Computed values

Cu₂Mg₄Y₃ [C2/m]; r2SCAN meta-GGA; nearest-neighbour Mg–Cu distance: 2.64 Å; nearest-neighbour Y–Cu distance: 2.80 Å; smallest magnesium–magnesium separation d_min: 2.95 Å
GaHf₂Rh₃ [P-3m1]; r2SCAN meta-GGA; density of states at the Fermi energy including spin-orbit interaction: 0.80 per eV per atom
CrHfTa [Imma]; r2SCAN meta-GGA; unscreened intraband plasma energy: 3.37 eV; lowest bare plasma energy over all polarisations: 3.11 eV; energy of the lowest plasmon mode: 19.61 eV; −ε′/ε″ (633 nm): 0.03; opaque-surface solar absorptance α_sol: 39 %; visible light transmittance of a 10 nm film: 16 %
Cl₆MgRbRh [P312]; r²SCAN+rVV10; electron effective mass in the ab plane: 10 m₀; electron effective mass along [001]: 8.8 m₀
CuMg₄Rh [I422]; r2SCAN meta-GGA; absorptive part of the interband relative permittivity at 3 eV: 9.6; absorptive part of the interband relative permittivity at 5 eV: 3.4
C₁₃H₁₃NOS [Pc]; r²SCAN+rVV10 shifted to the HSE06 gap; long-wavelength index of refraction: 1.83; optical dielectric constant: 3.33; refractive index n (λ = 589 nm): 1.88; long-wavelength refractive-index anisotropy: 0.341; double refraction for 589 nm light: 0.392; Abbe no.: 21
ErF₆Rb₂Tl [P2₁/c]; r2SCAN meta-GGA; E_f: -3.4 eV per atom
Fe₁₇InO₂₄ [Imm2]; r²SCAN+U; electron occupation of the 3d subshell per iron atom: 5.9; centre of gravity of the occupied Fe 3d states with respect to the top of the valence band: -5.79 eV; electron occupation of the 5s subshell per indium atom: 0.5; centre of gravity of the occupied In 5s states with respect to the top of the valence band: -6.87 eV; electron occupation of the 5p subshell per indium atom: 0.8; centre of gravity of the occupied In 5p states with respect to the top of the valence band: -5.38 eV
FeIrO₆Sr [P312]; r²SCAN+U; pressure derivative of the band gap: -5.1 meV/GPa; computed volume deformation potential of the band gap a_V: 0.48 eV; computed logarithmic volume derivative of the minimum direct bandgap: 0.49 eV; d(log moment)/d(log volume): 0.17; bulk modulus B: 93.9 GPa
C₈H₁₂Br₂O₄ [P2₁/c]; r²SCAN+rVV10; effective hole mass parallel to b: 5.1 m₀; m* of holes at 25° from the a-axis: 6.0 m₀; effective hole mass 3° away from the [101] direction: 18 m₀
AgGa₄PtY₂ [Amm2]; r2SCAN meta-GGA; smallest gallium–gallium separation d_min: 2.55 Å; nearest-neighbour Pt–Ga distance: 2.66 Å; nearest-neighbour Ag–Ga distance: 2.69 Å; nearest-neighbour Y–Pt distance: 2.96 Å; nearest-neighbour Y–Ag distance: 2.98 Å
CuP₂YZn [P3m1]; r2SCAN meta-GGA; B/G: 1.84; v_l: 5.70 km s⁻¹; transverse acoustic velocity: 3.20 km s⁻¹; average acoustic velocity: 3.56 km s⁻¹; Debye temperature T_D: 406 K; minimum lattice thermal conductivity κ_min: 0.99 W m⁻¹ K⁻¹